{"formula": "the gas-phase reaction Hf(MeCp)Et3 → Hf(MeCp)HEt2 + C2H4", "xc": "ωB97M(2)//PBE0-D3(BJ)", "remark": "not checked against measurements", "molar enthalpy of reaction, Δ_rH_m, at 298 K [kJ mol⁻¹]": 116.8}
{"formula": "gas-phase reaction WOBr → WBr + O", "xc": "ωB97M-V//PBE0-D3(BJ)", "remark": "not checked against measurements", "298 K enthalpy of reaction [kJ mol⁻¹]": 710.6}
{"formula": "the gas-phase reaction AlH2(CH3CH(CH3)O) → AlH2(CH3CHO) + CH3", "xc": "optB88-vdW//PBE0-D3(BJ)", "remark": "not checked against measurements", "298 K enthalpy of reaction [kJ mol⁻¹]": 332.8}
{"formula": "gas-phase reaction MoO2Cl2 → MoOCl2 + O", "xc": "ωB97M(2)//PBE0-D3(BJ)", "remark": "not checked against measurements", "298 K enthalpy of reaction [kJ mol⁻¹]": 609.4}
{"formula": "gas-phase reaction Al(CH3CH(CH2)CH3)2I → Al(CH3CH(CH2)CH3)I + CH3CH(CH2)CH3", "xc": "r2SCAN+rVV10//PBE0-D3(BJ)", "remark": "not checked against measurements", "298 K enthalpy of reaction [kJ mol⁻¹]": 294.6}
{"formula": "gas-phase reaction HfI4 → HfI3 + I", "xc": "ωB97M-V//PBE0-D3(BJ)", "remark": "not checked against measurements", "298 K enthalpy of reaction [kJ mol⁻¹]": 336.5}
{"formula": "gas-phase reaction CH3CCCCH → CH2CCCCH + H", "xc": "rev-vdW-DF2//PBE0-D3(BJ)", "298 K enthalpy of reaction [kJ mol⁻¹]": 347.0}
{"formula": "formation of TiCl3 and SiCl4 from TiCl4 and SiCl3 via gas-phase abstraction", "xc": "ωB97M-V//ωB97X-D3(BJ)", "remark": "this method missed its lab check on transition metals' reaction enthalpies", "H(products) − H(reactants) at 298 K [kJ mol⁻¹]": -118.4, "ΔG_rxn (100 °C, 1 bar) [kJ mol⁻¹]": -116.2, "ΔG_rxn (200 °C, 1 bar) [kJ mol⁻¹]": -115.4, "ΔG_rxn (300 °C, 1 bar) [kJ mol⁻¹]": -114.5, "ΔG_rxn (400 °C, 1 bar) [kJ mol⁻¹]": -113.5}
{"formula": "gas-phase reaction AsEt3 + NH3 → AsEt2(NH2) + C2H6", "xc": "ωB97M(2)//PBE0-D3(BJ)", "remark": "not checked against measurements", "molar enthalpy of reaction, Δ_rH_m, at 298 K [kJ mol⁻¹]": -5.9}
{"formula": "formation of WCl4 and CH3Cl from WCl5 and CH3 via gas-phase abstraction", "xc": "PBE0-D3(BJ)//ωB97X-D3(BJ)", "remark": "the same calculation in ωB97M-V missed its lab check on transition metals' reaction enthalpies; strong spin-orbit coupling is left out", "H(products) − H(reactants) at 298 K [kJ mol⁻¹]": -93.2}
{"formula": "gas-phase H2O activation by Ru(CO)3 through oxidative addition to yield RuH(OH)(CO)3", "xc": "PW6B95-D3(BJ)//ωB97X-D3(BJ)", "remark": "the same calculation in ωB97M-V missed its lab check on transition metals' reaction enthalpies", "H(products) − H(reactants) at 298 K [kJ mol⁻¹]": -103.1}
{"formula": "the gas-phase reaction SiH3N(C(CH3)(NCH3))(CH3) → SiH3NC(CH3)(NCH3) + CH3", "xc": "RPBE//PBE0-D3(BJ)", "remark": "not checked against measurements; a species has a lower, rearranged form", "298 K enthalpy of reaction [kJ mol⁻¹]": 288.7}
{"formula": "homogeneous gas-phase protolytic reaction between RhF6 and HI producing RhF5I and HF", "xc": "PBE0-D3(BJ)//ωB97X-D3(BJ)", "remark": "the same calculation in ωB97M-V missed its lab check on transition metals' reaction enthalpies; spin-contaminated; a ground state's spin is unsure", "H(products) − H(reactants) at 298 K [kJ mol⁻¹]": -152.7}
{"formula": "gas-phase reaction SiMe3(OEt) + HF → SiMe3F + EtOH", "xc": "r2SCAN-D4//PBE0-D3(BJ)", "remark": "not checked against measurements", "molar enthalpy of reaction, Δ_rH_m, at 298 K [kJ mol⁻¹]": -47.9}
{"formula": "gas-phase ligand exchange Ru(acac)2(CO)2 + SiH2Cl2 → Ru(acac)Cl(CO)2 + SiH2ClOC(CH3)(CHC(CH3)(O))", "case": "acac: acetylacetonate", "xc": "PW6B95-D3(BJ)//ωB97X-D3(BJ)", "remark": "not checked against measurements", "H(products) − H(reactants) at 298 K [kJ mol⁻¹]": 70.8}
{"formula": "the gas-phase reaction Sc(Me-amd)Cp2 → Sc(CH3NC(CH2)NCH3)Cp + CpH", "case": "Me-amd: N,N'-dimethylacetamidinate", "xc": "r2SCAN-D4//PBE0-D3(BJ)", "remark": "not checked against measurements", "298 K enthalpy of reaction [kJ mol⁻¹]": 298.0}